DFT results

## tetragonal NbRh3Al2 (space group P4/mmm)
LAK results
calculated band gap: 0.0 eV

## orthorhombic AuSb (space group Cmcm)
BEEF-vdW results
volume: 26 Å³/atom

## tetragonal ZrSnO4 (space group I-4m2), biaxial ε_∥ = +1.6%, (001) plane
PET-OMat-S (machine-learned potential) results
lowest optical phonon at the zone centre (negative if imaginary): 138.3 cm⁻¹
mean lattice thermal conductivity at 300 K: 15.39 W/(m K)
lattice thermal conductivity across the c axis at 300 K: 18.02 W/(m K)
lattice thermal conductivity along the c axis at 300 K: 10.14 W/(m K)
mean lattice thermal conductivity at 300 K with a single isotope of each element: 15.63 W/(m K)

## rhombohedral CdIn4P4Se (space group R3m)
HSE06 results
calculated smallest direct gap: 1.221 eV

## monoclinic aluminum niobate (space group P21/c)
r²SCAN results
lowest optical phonon at the zone centre (negative if imaginary): -73.86 cm⁻¹
mean electronic relative permittivity: 4.883
long-wavelength refractive index (mean over directions): 2.210

## trigonal TiMo2Si2C5 (space group P3m1)
vdW-DF-cx results
density of states within about 0.2 eV of the Fermi level: 0.368 states/eV per atom

## tetragonal YPt4CuGa2 (space group P4/mmm)
GGA-PBEsol results
bulk modulus: 180 GPa

## orthorhombic BeZn4SeTe4 (space group Imm2), biaxial ε_∥ = -1.5%, (001) plane
GGA-PBEsol results
energy relative to the unstrained cell: 2.779 meV/atom
mean in-plane stress, positive in tension: -1.186 GPa

## tetragonal Sr2Mn2OTe2F2 (space group I4/mmm), uniaxially strained by -1% along [110]
r²SCAN results
magnetic moment: 0.0 μB/atom

## trigonal ordered Hg0.125Zn0.875S0.75Se0.25 (space group P3m1)
Stillinger-Weber (force field) results
volume: 21 Å³/atom

## tetragonal WTiSi2 (space group P4mm)
GGA-PBEsol results
elastic constant C13: 136.3 GPa
elastic constant C33: 400.0 GPa
elastic constant C44: 125.1 GPa
Drude plasma energy (mean over directions): 5.244 eV
Drude plasma energy (in the basal plane): 5.824 eV
Drude plasma energy (along c): 3.829 eV

## tetragonal LiCd2GaS4 (space group I-42m)
HSE03 results
calculated smallest direct gap: 2.849 eV
hole mass (harmonic mean over directions): 0.530 m_e
shear modulus (Hill average): 20.81 GPa
Young's modulus (Hill average): 54.93 GPa
elastic constant C11: 67.86 GPa
elastic constant C12: 38.79 GPa